Calculated properties

* tetragonal intermetallic BaLa$_{5}$In$_{2}$ in P4/mmm: r2SCAN density ρ 6.41 g/cm3, decomposition energy ΔE$_{d}$ (compound minus competing phases) 47 meV atom⁻¹, atomization energy per atom 3.65 eV per atom, total density of states (TDOS) at E$_{F}$ 1.03 per eV per atom